Formula & System & Theory & Minimum Cl atomic spin population (Hirshfeld) & Maximum Hirshfeld Nα − Nβ on one Cl atom \\
\hline
gaseous Zr(GeH3)Cl3⁻ & doublet, anion of: trichloro(germyl)zirconium & ωB97X-D3(BJ) & 0.03 & 0.05 \\
gaseous MoHCl4⁻ & triplet, anion of: tetrachlorohydridomolybdenum & ωB97X-D3(BJ) & 0.05 & 0.12 \\